First-principles data

Within r2SCAN meta-GGA, GaAlAs2 (P-4m2) at a substitutional C doping level of 1.4×10²¹/cm³ (12.5% of Ga positions) (ordered alloy phase, periodic dopants in the neutral charge state, undoped r2SCAN lattice vectors, spin-orbit effects omitted) (remark: not checked against measurements; its carriers are neither clearly free nor bound) is found to have a computed average position of the impurity-derived gap band with respect to the valence band top of 1.14 eV, a computed bottom of the impurity band in the band gap, measured from the valence band maximum of 0.49 eV, a computed maximum energy of the in-gap impurity band (IB), referenced to E_v of 1.31 eV, a filling fraction of the dopant-induced band in the gap of 51 %, a weight of the in-gap impurity states on the C site of 20 % and a contribution of the atoms neighboring C to the in-gap impurity band of 36 %. Within TASK on r2SCAN geometries, InGaZnO4 (space group R3m) with 6.25% Pb substitution on the Zn sublattice (7.7×10²⁰ cm⁻³) (crystalline, Ga and Zn in distinct layers, ordered neutral dopants, lattice constants fixed at pristine r2SCAN values, dopant site symmetry m, SOC neglected) (remark: not checked against measurements) is found to have a computed average position of the impurity-derived gap band with respect to the valence band top of 1.30 eV, a computed bottom of the impurity band in the band gap, measured from the valence band maximum of 1.21 eV, a computed maximum energy of the in-gap impurity band (IB), referenced to E_v of 1.32 eV, a filling fraction of the dopant-induced band in the gap of 100 %, a weight of the in-gap impurity states on the Pb site of 29 % and a contribution of the atoms neighboring Pb to the in-gap impurity band of 54 %. Within TASK on r2SCAN geometries, Br-doped In2O3 (Ia-3, 4.17% of O sites substituted, 1.9×10²¹ cm⁻³) (periodic charge-neutral doping, pristine r2SCAN lattice constants, SOC not included) (remark: not checked against measurements) is found to have a computed average position of the impurity-derived gap band with respect to the valence band top of 0.12 eV, a computed bottom of the impurity band in the band gap, measured from the valence band maximum of 0.06 eV, a computed maximum energy of the in-gap impurity band (IB), referenced to E_v of 0.17 eV, a filling fraction of the dopant-induced band in the gap of 100 %, a weight of the in-gap impurity states on the Br site of 12 % and a contribution of the atoms neighboring Br to the in-gap impurity band of 2 %. Within TASK on r2SCAN+rVV10 geometries, hexagonal WSe2 (2H, P63/mmc) with 12.5% Ti occupancy of the W site (2.0×10²¹ Ti atoms/cm³) (non-SOC calculation, bulk layered phase, ordered array of charge-neutral dopants, undoped lattice constants from r2SCAN+rVV10) (remark: not checked against measurements; its carriers are neither clearly free nor bound; the valence band edge is ill-defined) is found to have a computed average position of the impurity-derived gap band with respect to the valence band top of 0.05 eV, a computed bottom of the impurity band in the band gap, measured from the valence band maximum of -0.11 eV, a computed maximum energy of the in-gap impurity band (IB), referenced to E_v of 0.41 eV, a filling fraction of the dopant-induced band in the gap of 1 %, a weight of the in-gap impurity states on the Ti site of 20 % and a contribution of the atoms neighboring Ti to the in-gap impurity band of 16 %.